First-principles data

[r²SCAN] In₃Sb₂As (I4̄m2, tetragonal): mass density = 5.573 g/cm³, average nearest-neighbour interatomic distance = 2.756 Å, lattice parameter along the a axis = 4.538 Å, c = 19.18 Å, mean distance between the antimony site and the 4 closest atoms = 2.817 Å
[r²SCAN] TaSi3CGe3 (P3m1): mass density = 5.506 g/cm³, average nearest-neighbour interatomic distance = 2.220 Å, lattice parameter along the a axis = 3.783 Å, c = 12.05 Å, mean distance between the tantalum site and the 3 closest atoms = 2.185 Å
[r²SCAN] LiMnSbO (Pmma): mass density = 5.001 g/cm³, average nearest-neighbour interatomic distance = 2.116 Å, lattice parameter along the a axis = 6.035 Å, unit-cell edge length b = 3.248 Å, c = 6.763 Å, mean distance between the antimony site and the 15 closest atoms = 3.157 Å
[r²SCAN] MoFeCa₂O₆ (Fm3̄m, cubic): mass density = 4.606 g/cm³, average nearest-neighbour interatomic distance = 2.093 Å, lattice parameter along the a axis = 7.791 Å, mean distance between the calcium site and the 12 closest atoms = 2.755 Å
[r²SCAN] Mo₃W₂Nb₄ (P3̄m1, trigonal): mass density = 11.38 g/cm³, average nearest-neighbour interatomic distance = 2.742 Å, lattice parameter along the a axis = 4.543 Å, c = 8.389 Å, mean distance between the niobium site and the 14 closest atoms = 2.973 Å
[r²SCAN+D3(BJ)] SnIrTe₄ (P2/m, monoclinic): mass density = 8.373 g/cm³, average nearest-neighbour interatomic distance = 2.712 Å, lattice parameter along the a axis = 5.509 Å, unit-cell edge length b = 4.079 Å, c = 7.252 Å, conventional unit-cell parameter β = 91.79 °
[HSE06+D3] SiH₄ (I4̄3m, cubic), -1.6% isotropic strain within the (111) plane: mass density = 0.780 g/cm³, average nearest-neighbour interatomic distance = 1.480 Å, minimum first-shell distance around H = 1.480 Å, distance from hydrogen to the furthest atom in its first coordination sphere = 1.480 Å
[GGA-PBEsol] Zr4Fe7Ge6 (Im-3m) (remark: doubtful): mass density = 8.291 g/cm³, average nearest-neighbour interatomic distance = 2.512 Å, lattice parameter along the a axis = 7.815 Å, mean first-shell distance at the Fe site = 2.438 Å
[r²SCAN] Hg₂Pd₅Mg (I4/mmm, tetragonal): mass density = 12.15 g/cm³, average nearest-neighbour interatomic distance = 2.759 Å, lattice parameter along the a axis = 4.293 Å, c = 14.21 Å, mean distance between the mercury site and the 12 closest atoms = 2.902 Å
[r²SCAN] Li3MgRu4Zn4 (Cm): mass density = 7.297 g/cm³, average nearest-neighbour interatomic distance = 2.492 Å, lattice parameter along the a axis = 4.985 Å, unit-cell edge length b = 8.647 Å, c = 7.506 Å, conventional unit-cell parameter β = 90.22 °
[rev-vdW-DF2] VZrPtS6 (P3m1): mass density = 5.048 g/cm³, average nearest-neighbour interatomic distance = 2.449 Å, lattice parameter along the a axis = 3.515 Å, c = 16.28 Å, mean distance between the vanadium site and the 6 closest atoms = 2.420 Å
[r²SCAN] GaNiZr₂ (P4/mmm, tetragonal): mass density = 7.431 g/cm³, average nearest-neighbour interatomic distance = 2.811 Å, lattice parameter along the a axis = 3.053 Å, c = 7.453 Å, mean distance between the zirconium site and the 14 closest atoms = 3.035 Å
[r²SCAN] Li₈Pd (I4/mmm, tetragonal): mass density = 1.718 g/cm³, average nearest-neighbour interatomic distance = 2.740 Å, lattice parameter along the a axis = 8.837 Å, c = 4.010 Å, mean distance between the lithium site and the 12 closest atoms = 2.931 Å
[r²SCAN] Mo₅W₂ (I4/mmm, tetragonal): mass density = 12.80 g/cm³, average nearest-neighbour interatomic distance = 2.732 Å, lattice parameter along the a axis = 3.155 Å, c = 22.10 Å, mean distance between the tungsten site and the 8 closest atoms = 2.734 Å
[GGA-PBEsol] MnNi6In (P4/mmm): mass density = 9.321 g/cm³, average nearest-neighbour interatomic distance = 2.483 Å, lattice parameter along the a axis = 5.120 Å, c = 3.548 Å, mean distance between the indium site and the 12 closest atoms = 2.584 Å
[GGA-PBEsol] AuSb (P2₁/m, monoclinic): mass density = 12.08 g/cm³, average nearest-neighbour interatomic distance = 2.813 Å, lattice parameter along the a axis = 4.200 Å, unit-cell edge length b = 3.870 Å, c = 5.616 Å, conventional unit-cell parameter β = 106.2 °